DFT results

formula; symmetry; theory; result
MgCd3(CO3)4; R-3; r2SCAN shifted to the HSE06 gap; "ordinary refractive index at 589 nm 1.81; index of refraction along c at a wavelength of 589 nm 1.61"
Bi2Ca2Sr2O; I4/mmm, No. 139; r2SCAN+rVV10 shifted to the HSE06 gap; "ordinary refractive index at 589 nm 3.43; index of refraction along c at a wavelength of 589 nm 3.34"
AuYGeS3; Cmcm, No. 63; r2SCAN shifted to the HSE06 gap; "RI at 589 nm (along a) 3.61; real part of the refractive index for E ∥ b at 589 nm 3.98; index of refraction along c at a wavelength of 589 nm 4.05"
Ta4TiBa3O15; Pc, No. 7; r2SCAN shifted to the HSE06 gap; "real part of the refractive index for E ∥ b at 589 nm 2.15; index of refraction along c at a wavelength of 589 nm 2.17; RI at 589 nm (along a) 2.20"
C10H10Cl6CoN2; P-1, No. 2; r2SCAN+rVV10 shifted to the HSE06 gap; "index of refraction at 589 nm for light polarized 40° from the c-axis 1.68; index of refraction at 589 nm for light polarized 53° from the c-axis 1.72; refractive index n at 26° from [100] (λ = 589 nm) 1.85"
TcSc2Na2O6; C2/m, No. 12; r2SCAN shifted to the HSE06 gap; "refractive index along c* at a wavelength of 589 nm 1.84; RI at 589 nm (along a) 2.03; real part of the refractive index for E ∥ b at 589 nm 2.05"
Y2CdCl8; C2/m; r2SCAN+rVV10 shifted to the HSE06 gap; "index of refraction at 589 nm for light polarized 37° from the c-axis 1.85; refractive index n at 40° from [100] (λ = 589 nm) 1.92; real part of the refractive index for E ∥ b at 589 nm 1.95"
K2AgNbS4; Fddd; r2SCAN+rVV10 shifted to the HSE06 gap; "RI at 589 nm (along a) 2.42; real part of the refractive index for E ∥ b at 589 nm 2.34; index of refraction along c at a wavelength of 589 nm 2.28"
Y2CaSi2S8; Cc, No. 9; r2SCAN shifted to the HSE06 gap; "real part of the refractive index for E ∥ b at 589 nm 2.37; refractive index n at 7° from [100] (λ = 589 nm) 2.38; refractive index at 589 nm approximately along c* 2.42"
orthorhombic MgC2O4·2H2O; -; r2SCAN+rVV10 shifted to the HSE06 gap; "RI at 589 nm (along a) 1.66; real part of the refractive index for E ∥ b at 589 nm 1.41; index of refraction along c at a wavelength of 589 nm 1.54"
PrRbSiTe4; P21/m, No. 11; r2SCAN+rVV10 shifted to the HSE06 gap; "index of refraction at 589 nm for light polarized 31° from the c-axis 2.75; refractive index n at 13° from [100] (λ = 589 nm) 3.07; real part of the refractive index for E ∥ b at 589 nm 3.10"
Bi2PaMoO8; Cmmm; r2SCAN shifted to the HSE06 gap; "RI at 589 nm (along a) 2.73; real part of the refractive index for E ∥ b at 589 nm 2.67; index of refraction along c at a wavelength of 589 nm 2.50"
KTlSeO3; P-3m1; r2SCAN shifted to the HSE06 gap; "ordinary refractive index at 589 nm 1.94; index of refraction along c at a wavelength of 589 nm 1.93"
PmP3O9; Cc, No. 9; r2SCAN shifted to the HSE06 gap; "real part of the refractive index for E ∥ b at 589 nm 1.55; refractive index along c* at a wavelength of 589 nm 1.56; RI at 589 nm (along a) 1.57"
PdZnF4; C2/c, No. 15; r2SCAN shifted to the HSE06 gap; "index of refraction at 589 nm for light polarized 18° from the c-axis 1.68; real part of the refractive index for E ∥ b at 589 nm 1.68; refractive index n at 61° from [100] (λ = 589 nm) 1.72"
C4H4N4O; P21/c, No. 14; r2SCAN+rVV10 shifted to the HSE06 gap; "refractive index n at 10° from [100] (λ = 589 nm) 1.54; real part of the refractive index for E ∥ b at 589 nm 1.68; index of refraction at 589 nm for light polarized 27° from the c-axis 1.75"
C20H36BrCuN4; I-4m2, No. 119; r2SCAN+rVV10 shifted to the HSE06 gap; "ordinary refractive index at 589 nm 1.62; index of refraction along c at a wavelength of 589 nm 1.59"
iron(II) molybdate (FeMoO4); P2/c, No. 13; r2SCAN+U shifted to the HSE06 gap; "real part of the refractive index for E ∥ b at 589 nm 2.44; index of refraction at 589 nm for light polarized 17° from the c-axis 2.75; refractive index n at 17° from [100] (λ = 589 nm) 3.03"
KNa2ZnF5; Immm; r2SCAN shifted to the HSE06 gap; "RI at 589 nm (along a) 1.40; real part of the refractive index for E ∥ b at 589 nm 1.39; index of refraction along c at a wavelength of 589 nm 1.40"
PdCoLiF6; P42nm, No. 102; r2SCAN+U shifted to the HSE06 gap; "ordinary refractive index at 589 nm 1.77; index of refraction along c at a wavelength of 589 nm 2.30"
SrCo2P2O8; P-1, No. 2; r2SCAN+U shifted to the HSE06 gap; "refractive index at 589 nm for light polarized at 55° to b 1.64; refractive index n at 38° from [100] (λ = 589 nm) 1.66; refractive index at 589 nm for light polarized at 39° to b 1.67"
C8H7NS; P21, No. 4; r2SCAN+rVV10 shifted to the HSE06 gap; "real part of the refractive index for E ∥ b at 589 nm 1.67; index of refraction at 589 nm for light polarized 16° from the c-axis 1.89; refractive index n at 23° from [100] (λ = 589 nm) 1.99"
Ce4MoO10; R-3m; r2SCAN+U shifted to the HSE06 gap; "ordinary refractive index at 589 nm 2.75; index of refraction along c at a wavelength of 589 nm 2.79"
C8H14N4O6P2; P-1; r2SCAN+rVV10 shifted to the HSE06 gap; "refractive index at 589 nm for light polarized at 52° to b 1.57; index of refraction at 589 nm for light polarized 28° from the c-axis 1.79; refractive index n at 39° from [100] (λ = 589 nm) 1.89"
Ag2HgF4; Imma; r2SCAN shifted to the HSE06 gap; "RI at 589 nm (along a) 1.83; real part of the refractive index for E ∥ b at 589 nm 1.91; index of refraction along c at a wavelength of 589 nm 1.94"
AlBiBa2Se5; Cmc21, No. 36; r2SCAN+rVV10 shifted to the HSE06 gap; "RI at 589 nm (along a) 3.00; real part of the refractive index for E ∥ b at 589 nm 2.89; index of refraction along c at a wavelength of 589 nm 2.87"
Y2CeRb3S6; C2/m, No. 12; r2SCAN+rVV10 shifted to the HSE06 gap; "refractive index along c* at a wavelength of 589 nm 1.98; real part of the refractive index for E ∥ b at 589 nm 2.07; RI at 589 nm (along a) 2.07"
Hf3Ba4S10; I4/mmm, No. 139; r2SCAN+rVV10 shifted to the HSE06 gap; "ordinary refractive index at 589 nm 2.97; index of refraction along c at a wavelength of 589 nm 2.93"
CuRb3F5; P4/mbm, No. 127; r2SCAN shifted to the HSE06 gap; "ordinary refractive index at 589 nm 1.45; index of refraction along c at a wavelength of 589 nm 1.46"
YNaBr4; P2/m, No. 10; r2SCAN+rVV10 shifted to the HSE06 gap; "refractive index n at 31° from [100] (λ = 589 nm) 1.82; real part of the refractive index for E ∥ b at 589 nm 1.86; index of refraction at 589 nm for light polarized 30° from the c-axis 1.89"
Na3As; P63cm; r2SCAN shifted to the HSE06 gap; "ordinary refractive index at 589 nm 3.04; index of refraction along c at a wavelength of 589 nm 3.22"
PaRb3O4; Cmmm, No. 65; r2SCAN shifted to the HSE06 gap; "RI at 589 nm (along a) 1.75; real part of the refractive index for E ∥ b at 589 nm 1.87; index of refraction along c at a wavelength of 589 nm 1.82"